Calculated properties

compound & case & method & remark & core-level C 1s binding-energy shift (relative to C bonded to N and 3 C in gaseous W(NtBu)2(NMe2)2) [eV] \\
\hline
SiO$_2$ (amorphous, 4.1 surface OH per nm²) & C atom (in C8H18N2W; bonded to N and 3 C; one of 2 alike) of the adsorbed product of the step O-H* + O-W(NtBu)2(NMe2)* → (O)2W(NtBu)2* + HNMe2 (earlier: W(NtBu)2(NMe2)2 binds at O-H and loses NMe2 as HNMe2), 0.69 nm⁻² coverage & PBEsol ΔSCF on r2SCAN+rVV10 geometries & not checked against measurements; one small patch, and a learned potential made the glass; the surface is metastable, as it has a lower form; the product may have lower forms & -0.01 \\